Computed values

We ran PET-OMAD-S (machine-learned potential) on KAsN2 (Fd-3m, cubic) (remark: without LO-TO splitting) and found that its highest-frequency Γ mode without LO–TO splitting is 1112 cm-1.
When a sheet of Ge2SeTe (+0.75% biaxial strain in its plane) is calculated with PBEsol (remark: without LO-TO splitting), the highest-frequency Γ mode without LO–TO splitting is 227 cm-1.
When AlMn3Cr2 (P4/mmm, tetragonal) is calculated with PET-OMat-S (machine-learned potential) (remark: without LO-TO splitting), the highest-frequency Γ mode without LO–TO splitting is 372 cm-1.
We ran SevenNet-0 (machine-learned potential) on Mg4SrGe3 (P4/mmm, tetragonal) (remark: without LO-TO splitting) and found that its highest-frequency Γ mode without LO–TO splitting is 228 cm-1.